Compound	Space group	Case	Functional	Remark	Result	expt.
Mo3Cu	Cmmm	-	r2SCAN	-	polycrystalline transverse sound velocity 3.018 km s⁻¹; Debye characteristic temperature from elastic data 410.4 K	-
Bi2OS2	C2/m	-	rVV10	-	average volume per atom 24.0 Å³ per atom	-
Cd3HgSSe3	Pm	-	r2SCAN+rVV10	-	energy of mixing ΔE_mix (reference states: Cd4SSe3 and Hg4SSe3, both in space group Pm) 7.481 meV per atom	-
Mg3GaO	Pm-3m	-	WC	-	density of states N(E) averaged over approximately EF ± 0.2 eV 0.290 states/eV per atom	-
MgLa4Ga	P4/mmm	-	r2SCAN+D4	-	theoretical energy band gap 0.00 eV	-
In7P3As4	R3m	-	PET-OMAD-S (machine-learned potential)	-	compression modulus 58 GPa	-
zinc metavanadate	Amm2	external pressure of 4 GPa	r2SCAN	-	lattice parameter a 5.090 Å; unit-cell parameter b 5.342 Å; unit-cell parameter c 9.319 Å; density 3.451 g/cm3; average distance from each atom to its closest neighbor 1.736 Å; distance from vanadium to the closest atom in its first coordination shell 1.572 Å	ZnV2O6 (C2) at ambient pressure: density = 4350 kg/m³, or 4.35 g/cm³
SnInSeS	R3m	-	PBEsol	-	theoretical energy band gap 0.00 eV	-
LaNi2As2	Fmmm	-	HISS+SOC	-	theoretical energy band gap 0.00 eV	-
Cd2HgSeTe2	P1	-	r2SCAN	-	average volume per atom 33.1 Å³ per atom	-
Mn2Fe2PdNi	P2/m	-	HSE06	-	heat of formation -0.11 eV per atom	-
Ga4BiAs3	P-43m	-	PBEsol	-	lowest optical phonon frequency at Γ (imaginary shown as negative) 52.28 cm^-1; lattice thermal conductivity (κxx + κyy + κzz)/3 at 300 K 12.38 W/(m·K); mean phonon thermal conductivity κph at 300 K, excluding phonon-isotope scattering 12.51 W/(m·K)	-
H2Pb2SOI2	Cm	-	optB86b-vdW	-	average volume per atom 24.5 Å³ per atom	-
Y6AlGaC2	Fm-3m	-	HSE06	-	average volume per atom 23.1 Å³ per atom	-
LaCu2In3	P6/mmm	-	LDA	-	lowest optical phonon frequency at Γ (imaginary shown as negative) 24.80 cm^-1	-
PdIn2	Fm-3m	-	LDA	doubtful	density of states N(E) averaged over approximately EF ± 0.4 eV 0.327 states/eV per atom	-